Formula  Case  Method  Remark  Result
amorphous SiO₂ surface with an OH density of 4.1 nm⁻²  reaction O-[C5H13O2Si]* + Ru(EtCp)(dmpd) → O-Ru(EtCp)* + [C5H13O2Si]dmpd (Ru(EtCp)(dmpd) = (2,4-dimethylpentadienyl)(ethylcyclopentadienyl)ruthenium) at a full inhibitor layer of trimethoxy(propyl)silane (bound by Si(nPr)(OMe)3 + H* → SiC5H13O2* + CH4O; 2.8 per nm²), less one molecule per cell,, 1.45 nm² cell, gas at 10 Pa  transition-state theory on r2SCAN+rVV10  not checked against measurements; a higher saddle may lie on the way; from a constrained structure, not a true saddle; one patch of a glass that a learned potential made; the separated products may be too high; the slab has a lower form; with estimated vibrations  log10 of the net rate per site in s⁻¹, ignoring competing reactions (150 °C) -29.6; log10 of the net rate per site in s⁻¹, ignoring competing reactions (250 °C) -23.3; log10 of the net rate per site in s⁻¹, ignoring competing reactions (350 °C) -19.5
amorphous Si3N4 with 4.3 NH2 and 4.3 NH per nm²  reaction Mo(CO)6 → MoC6O6(NH2)* (in which the surface's Si-N bond parts, with what it took from the surface in brackets) at a full inhibitor layer of hexafluoroacetylacetone (enol) (bound by Hhfac + NH2* → C5HO2F6* + NH3; 1.7 per nm²), 1.16 nm² cell, gas at 10 Pa  transition-state theory on optB88-vdW//r2SCAN+rVV10  not checked against measurements; its edge-sharing tetrahedra may be unusually reactive; one patch of a glass that a learned potential made; the product can fall back, so it assumes a further step that takes 1 s; the slab has a lower form; with estimated vibrations  log10 of the net rate per site in s⁻¹, ignoring competing reactions (150 °C) -14.2; log10 of the net rate per site in s⁻¹, ignoring competing reactions (250 °C) -12.5; log10 of the net rate per site in s⁻¹, ignoring competing reactions (350 °C) -12.6
bare Mo(110) surface  reaction MoCl5 → MoCl4* + Cl* at a full inhibitor layer of ethanethiol (bound by EtSH → C2H5S* + ½ H2; 5.9 per nm²), less one molecule per cell,, 1.54 nm² cell, gas at 10 Pa  transition-state theory on optB88-vdW//r2SCAN+rVV10  not checked against measurements; an unconfirmed saddle; the inhibitors move aside, over an unknown barrier; the product can fall back, so it assumes a further step that takes 1 s; with estimated vibrations  log10 of the net rate per site in s⁻¹, ignoring competing reactions (250 °C) 0.0; log10 of the net rate per site in s⁻¹, ignoring competing reactions (400 °C) 0.0; log10 of the net rate per site in s⁻¹, ignoring competing reactions (550 °C) 0.0
amorphous Al₂O₃ surface with an OH density of 7.2 nm⁻²  reaction OH* + PhPO3H2 → C6H6O3P* + H2O (PhPO3H2 = phenylphosphonic acid), 1.11 nm² cell, gas at 10 Pa  transition-state theory on r2SCAN+rVV10  this method missed its lab check on sticking probabilities; includes a surface proton's move; one patch of a glass that a learned potential made; the slab has a lower form; with estimated vibrations  log10 of the net rate per site in s⁻¹, ignoring competing reactions (150 °C) 3.4; log10 of the net rate per site in s⁻¹, ignoring competing reactions (250 °C) 4.3; log10 of the net rate per site in s⁻¹, ignoring competing reactions (350 °C) 4.2; log10 of the net rate per site in s⁻¹, ignoring competing reactions (450 °C) 4.2
hydroxylated m-ZrO₂(-111) surface (4.5 bridging OH/nm²)  reaction MoO2Br2 → MoO2Br* + Br*, 1.33 nm² cell, gas at 10 Pa  transition-state theory on rev-vdW-DF2//r2SCAN+rVV10  this method missed its lab check on sticking probabilities; an approximate top, which may be no true saddle; an unconfirmed saddle; includes a rearrangement of the surface; the adsorbed molecule has a nearly broken bond; the product can fall back, so it assumes a further step that takes 1 s; with estimated vibrations  log10 of the net rate per site in s⁻¹, ignoring competing reactions (150 °C) -0.8; log10 of the net rate per site in s⁻¹, ignoring competing reactions (250 °C) -0.7; log10 of the net rate per site in s⁻¹, ignoring competing reactions (350 °C) -0.6; log10 of the net rate per site in s⁻¹, ignoring competing reactions (450 °C) -0.7
bare W(110) surface  reaction pyrrole → C4H4N* + H* (by C-H scission), 1.13 nm² cell, gas at 10 Pa  transition-state theory on rev-vdW-DF2//r2SCAN+rVV10  this method missed its lab check on sticking probabilities; assumes that the H is carried off  log10 of the net rate per site in s⁻¹, ignoring competing reactions (150 °C) 4.4; log10 of the net rate per site in s⁻¹, ignoring competing reactions (250 °C) 4.4; log10 of the net rate per site in s⁻¹, ignoring competing reactions (350 °C) 4.4; log10 of the net rate per site in s⁻¹, ignoring competing reactions (450 °C) 4.4
amorphous HfO₂ surface with an OH density of 6.7 nm⁻²  reaction Hf(NEtMe)4 → HfC12H32N4(H)* (in which the surface's O-H bond parts, with what it took from the surface in brackets; Hf(NEtMe)4 = tetrakis(ethylmethylamido)hafnium) at a full inhibitor layer of trimethoxy(propyl)silane (bound by Si(nPr)(OMe)3 + H* → SiC5H13O2* + CH4O; 2.5 per nm²), 1.19 nm² cell, gas at 10 Pa  transition-state theory on optB88-vdW//r2SCAN+rVV10  not checked against measurements; an unconfirmed saddle; one patch of a glass that a learned potential made; other bonds change too; the product can fall back, so it assumes a further step that takes 1 s; with estimated vibrations  log10 of the net rate per site in s⁻¹, ignoring competing reactions (150 °C) -19.3; log10 of the net rate per site in s⁻¹, ignoring competing reactions (250 °C) -19.2; log10 of the net rate per site in s⁻¹, ignoring competing reactions (350 °C) -19.3
Si(100)-(2×1) with H-Si-Si-H surface dimers (one H per dimer atom)  reaction Mo(MeCp)(CO)2(NO) → Mo(CO)2(NO)* + MeCp* (opening one of the surface's Si-Si bonds; Mo(MeCp)(CO)2(NO) = dicarbonyl(methylcyclopentadienyl)(nitrosyl)molybdenum), 1.18 nm² cell, gas at 10 Pa  transition-state theory on rev-vdW-DF2//r2SCAN+rVV10  this method missed its lab check on sticking probabilities; a lower path may exist; the product can fall back, so it assumes a further step that takes 1 s; with estimated vibrations  log10 of the net rate per site in s⁻¹, ignoring competing reactions (150 °C) -35.4; log10 of the net rate per site in s⁻¹, ignoring competing reactions (250 °C) -31.3; log10 of the net rate per site in s⁻¹, ignoring competing reactions (350 °C) -28.5; log10 of the net rate per site in s⁻¹, ignoring competing reactions (450 °C) -26.5
bare Cu(111) surface  reaction Hf(NMe2)4 → Hf(NMe2)3* + NMe2* (Hf(NMe2)4 = tetrakis(dimethylamido)hafnium) at a full inhibitor layer of pyrrole (bound by pyrrole → C4H4N* + ½ H2; 4.0 per nm²), less one molecule per cell,, 1.48 nm² cell, gas at 10 Pa  transition-state theory on r2SCAN+rVV10  not checked against measurements; from a constrained structure, not a true saddle; the inhibitors move aside, over an unknown barrier; the product can fall back, so it assumes a further step that takes 1 s; with estimated vibrations  log10 of the net rate per site in s⁻¹, ignoring competing reactions (150 °C) -2.8; log10 of the net rate per site in s⁻¹, ignoring competing reactions (250 °C) -5.8; log10 of the net rate per site in s⁻¹, ignoring competing reactions (350 °C) -7.8
bare Ru(0001) surface  reaction Hf(NEtMe)4 → Hf(NEtMe)3* + NEtMe* (Hf(NEtMe)4 = tetrakis(ethylmethylamido)hafnium) at a full inhibitor layer of acetylacetone (enol) (bound by Hacac → C5H7O2* + ½ H2; 2.5 per nm²), 1.57 nm² cell, gas at 10 Pa  transition-state theory on rev-vdW-DF2//r2SCAN+rVV10  not checked against measurements; the inhibitors move aside, over an unknown barrier; with estimated vibrations  log10 of the net rate per site in s⁻¹, ignoring competing reactions (150 °C) -17.7; log10 of the net rate per site in s⁻¹, ignoring competing reactions (250 °C) -15.7; log10 of the net rate per site in s⁻¹, ignoring competing reactions (350 °C) -14.2
bare Co(0001) surface  reaction [C2H5O]* + Ru(EtCp)2 → EtCp* + [C2H5O]Ru(EtCp) (Ru(EtCp)2 = bis(ethylcyclopentadienyl)ruthenium) at a full inhibitor layer of ethanol (bound by EtOH → C2H5O* + ½ H2; 5.4 per nm²), 1.47 nm² cell, gas at 10 Pa  transition-state theory on rev-vdW-DF2//r2SCAN+rVV10  not checked against measurements; a higher saddle may lie on the way; an inhibitor lifts off the surface, over an unknown barrier; an unconfirmed saddle; with estimated vibrations  log10 of the net rate per site in s⁻¹, ignoring competing reactions (150 °C) -34.4; log10 of the net rate per site in s⁻¹, ignoring competing reactions (250 °C) -28.1; log10 of the net rate per site in s⁻¹, ignoring competing reactions (350 °C) -23.8
AlN(0001), with NH2 on three in four of the top Al atoms and NH3 on the rest  reaction N-H* + Hf(MeCp)2Me2 → N-Hf(MeCp)2Me* + CH4 (with that N pulled off the surface in the product's settled form, so that the unit has no bond to the surface; Hf(MeCp)2Me2 = dimethylbis(methylcyclopentadienyl)hafnium), 1.00 nm² cell, gas at 10 Pa  transition-state theory on HSE06-D3(BJ)//r2SCAN+rVV10  r2SCAN+rVV10 missed its lab check on sticking probabilities; a product has no bond to the surface, and might desorb; the polar slab has an unscreened field; the saddle covers only part of the step  log10 of the net rate per site in s⁻¹, ignoring competing reactions (150 °C) -19.2; log10 of the net rate per site in s⁻¹, ignoring competing reactions (250 °C) -15.9; log10 of the net rate per site in s⁻¹, ignoring competing reactions (350 °C) -13.7; log10 of the net rate per site in s⁻¹, ignoring competing reactions (450 °C) -12.1